[DFT (PBEsol)] ruthenium at the symmetric [1-10] tilt boundary Σ3 (112) of fcc iridium, 1.38 solute atoms per nm² (remark: the same calculation in r2SCAN missed its lab check; the solute's site lies off the boundary plane): segregation energy at the most stable site, relative to the most stable site in bulk Ir (negative = bound) = 0.01 eV